Compound; Case; Theory; Remark; Transition level above valence band of orthorhombic HfO2 (+1/-1) [eV]
hydrogen interstitial near the interface between orthorhombic HfO2(100) and amorphous SiO2; 1.0 Å into the amorphous SiO2 from interface 2, bonded to 1 O at charge +1, bonded to 1 Hf + 1 Si at charge -1; r2SCAN; "one site in one model; the same calculation in HSE06 missed its lab check"; 3.69